Simulation summary

When dissolved Ir in NNb2 (P-31m, #162) (element-rich limits at μ_i = μ_i(pure element) or where a vacancy formation energy reaches zero, other compounds neglected) is calculated with DFT (r2SCAN) (remark: not checked against measurements; a lower, disordered structure isn't counted; this route is in doubt), the equilibrium interstitial diffusion activation energy Q in the Nb-rich limit, measured from its lowest-energy site is 3.86 eV and the equilibrium interstitial diffusion activation energy Q in the N-rich limit, measured from its lowest-energy site is 5.44 eV.
We ran PBEsol ΔSCF on r2SCAN+rVV10 geometries on an N atom (bonded to 2 H and N, and to Si of the surface) of intact adsorbed N2H4 on clean p(2×2)-reconstructed Si0.5Ge0.5(100) surface with asymmetric dimers (adsorbed at a surface density of 0.82 × 10¹⁴ per cm²) (remark: one random arrangement of the alloy) and found that its N 1s BE (vs. E_vac of the adsorbate-free surface, one-point calibration to experiment) is 406.85 eV.
When a Ga atom (with a share of the trapped electrons; neighbours O at 1.87, 1.89 and 1.96 Å; nearest metal Zn at 2.37 Å; 2.72 Å from the defect) at an O vacancy holding one H (charge -1; as H on metal; the missing O was bonded to 1 Ga and 2 Zn; nearest metals Zn at 1.5 Å, Zn at 2.1 Å, Ga at 2.7 Å, Ga at 2.9 Å and Ga at 3.4 Å) in amorphous Ga-Zn-O with Ga:Zn = 1:1 is calculated with LAK ΔSCF on r2SCAN geometries (remark: not checked against measurements; a learned potential made the glass; metals trap two of the electrons; without the cell's charged background, about 0.2 eV higher per unit of positive charge), the Ga 2p binding energy relative to the average for gallium in the defect-free film is -1.02 eV.
We ran r2SCAN+rVV10 on the reaction Al-O + HBr → Al-Br + H-O of one molecule with one Al-O bond in Al3O3N (amorphous) (at one 1.93 Å bond picked for a low product, with the attacked Al bonded to 5 O, and the leaving O to 3 Al at angles of 113° and 124° to the bond, before the molecule comes) (remark: a learned potential made the glass) and found that its QTAIM charge of the attacked Al center is 2.50 e and its atoms-in-molecules (AIM) net charge of the leaving oxygen is -1.66 e.
We ran DFT (r2SCAN) on Sc-substituted GaN (P63mc, Ga-site dopant fraction 6.25%, dopant concentration 2.7×10²¹ cm⁻³) (periodic dopant array, charge state q = 0, cell fixed to the undoped r2SCAN lattice, local symmetry 3m) (remark: not checked against measurements) and found that its interatomic distance from Sc averaged over its first nearest neighbors (1NN) is 2.041 Å, its distance from Sc to its closest neighboring atom is 2.032 Å, its d_max(Sc–NN) is 2.067 Å, its distance of Sc from the ideal lattice position is 0.01 Å and its average nearest-neighbor distance of the replaced atom in the undoped crystal is 1.948 Å.
We ran r2SCAN+rVV10 on the polar Pca2₁ phase of Hf0.5Zr0.5O2 with 3.12 cat.% La and H on 1.56% of anion sites (0 GPa, one Zr16Hf15LaO63H quasirandom supercell, spatially uniform +P to −P switching, cross-plane oxygen motion through Pbcm) (remark: this method missed its lab check; real films switch at far lower fields) and found that its E_c,int from the path's maximum slope, forward direction is 15.7 MV/cm and its intrinsic switching field from the maximum slope of the energy path, backward is 15.6 MV/cm.
When a C atom (bonded to 3 Si at 1.83 to 1.84 Å; 2.6 Å from the defect's centre; 0.5 Å into the 4H-SiC from the interface) at interstitial H (charge 0; spin moment 1 μB; 1.8 Å into the amorphous SiO2 from the interface) in a stack of SiO2 on (1-100) 4H-SiC is calculated with hybrid DFT (HSE06) (remark: one small model of the interface; its carriers may lie in a trap of the stack's own; the H stays a proton, with its electrons on the stack's own atoms), the IAO atomic charge of carbon in the electronic ground state is -0.86 e.
When interstitial O in monoclinic ZrO2 (P21/c) (net spin 1 μB at charge -1 and 0 μB at charge -2) is calculated with HISS (remark: one charge is never the lowest (negative U); the host also self-traps holes; such values missed their lab check), the E_em^vert (h⁺ capture, initial q = -2) is 0.87 eV and the vertical optical ionization energy, hole to the valence band, initial charge state -1 is 4.59 eV.